## Tb₅NiS₄ (C2/m)
r²SCAN results
remark: 4f moments left out
total magnetic moment per atom: 0.00 Bohr magnetons per atom

## alpha-BaCu₂Se₂
r2SCAN+rVV10 results
total magnetic moment per atom: 0.00 Bohr magnetons per atom

## FeNi₅ (C2/m)
r²SCAN results
total magnetic moment per atom: 1.08 Bohr magnetons per atom

## Sr2Ag2Sn (C2/c)
r²SCAN results
total magnetic moment per atom: 0.00 Bohr magnetons per atom

## ZnZrNb₂O₈ (P2/c)
r²SCAN results
total magnetic moment per atom: 0.00 Bohr magnetons per atom

## YGa8V7O24 (P-3m1)
r2SCAN+U results
remark: the magnetic order is undecided
total magnetic moment per atom: 0.35 Bohr magnetons per atom

## ZrTi3As4 (P3m1)
r²SCAN results
total magnetic moment per atom: 0.00 Bohr magnetons per atom

## Li₃ScO₃ (R3̄)
r2SCAN+rVV10 results
total magnetic moment per atom: 0.00 Bohr magnetons per atom

## ZrNiIr (Imma)
GGA-PBEsol results
total magnetic moment per atom: 0.00 Bohr magnetons per atom

## Ag3PO4 (P-43n)
r2SCAN+rVV10 results
total magnetic moment per atom: 0.00 Bohr magnetons per atom

## Ra₃Ir₂O₉ (R3̄c)
r²SCAN results
total magnetic moment per atom: 0.00 Bohr magnetons per atom

## Ir₂Si (Pnma)
LDA results
total magnetic moment per atom: 0.00 Bohr magnetons per atom